Calculated properties

DFT (r2SCAN) predicts that Sc2Rh2In3 (C2/m) has an occupation n_3d per Sc atom of 1.7, a normalized first moment of the occupied Sc 3d projected density of states about E_F of -2.05 eV, an occupation n_4d per Rh atom of 8.4, a normalized first moment of the occupied Rh 4d projected density of states about E_F of -2.57 eV, an occupation n_5s per In atom of 1.1 and a normalized first moment of the occupied In 5s projected density of states about E_F of -6.34 eV.

DFT (r2SCAN) gives MgPd3Au2 (P-62m, no. 189) a DOS(E_F) (with SOC) of 0.37 per eV per atom.